{"formula": "SnS2 (stannic sulfide)", "case": "isolated sheet", "xc": "HSE06 hybrid DFT", "ionization potential [eV]": 7.41}
{"formula": "Sn4Se3Te", "case": "isolated sheet", "xc": "DFT-LDA", "ionization potential [eV]": 4.63}